Simulation summary

Ag at the coincidence interface of Cu(111) with two sheets of 2H-MoS2 (one solute atom per 1.04 nm², matched at 19:12 surface cells, rotated by 6.6°, MoS2 strained by -0.2% and -0.2%) was studied in r2SCAN+rVV10 (remark: the same calculation in r2SCAN missed its lab check; an idealized interface, with no sites tried inside the MoS2; includes a transfer of charge that parted faces wouldn't have), where its solute-induced change in the work of separation per solute atom in the Rice-Wang model, solute on the MoS₂ side after fracture (negative = embrittling) equals 1.96 eV and its solute effect on work of separation, ΔW_sep per unit area, solute on the MoS₂ cleavage surface equals 0.30 J/m².

Within RPBE, Mn-for-Sc substitution at the CSL interface of Al₃Sc(111) and N-terminated TiN(111) (areal solute density 1/0.87 nm⁻², commensurate 1:4 surface cells, θ = 0°, ε(TiN) = -3.4%, -3.4%) (remark: the same calculation in r2SCAN missed its lab check; an idealized interface, with no sites tried inside the TiN; the conductor would break within itself first) is found to have a solute-induced change in the work of separation per solute atom in the Rice-Wang model, solute on the Al₃Sc side after fracture (negative = embrittling) of -0.22 eV.